Pb2Sn2SeTe3 (R3m), +1% (0001) biaxial strain, out-of-plane dimension fixed by DFT (PBEsol) (remark: without LO-TO splitting) => highest Γ-point phonon frequency 134 cm⁻¹
In2Ga2P3Sb (R3m) by r2SCAN meta-GGA => frequency of the lowest Γ-point optical mode (negative values denote imaginary frequencies) 43.73 cm⁻¹, κ_l,avg (300 K) 26.91 W/(m·K), κ_L perpendicular to c at 300 K 29.64 W/(m·K), average lattice thermal conductivity of the isotopically pure crystal at 300 K 27.45 W/(m·K)